Simulation summary

- α-cristobalite SiO2(101) with 4.9 single silanols per nm², O atom (in a molecule with no bond to the surface; bonded to H and P; donating an H bond to O; one of 2 alike) of intact adsorbed BuPO3H2, coverage 0.61 per nm²: r2SCAN+rVV10 oxygen–hydrogen bond length 0.99 Å, oxygen–phosphorus bond length 1.57 Å, H···A contact length of the donated hydrogen bond (A = O) 1.65 Å, z coordinate relative to the highest non-hydrogen atom of the slab without adsorbate 1.7 Å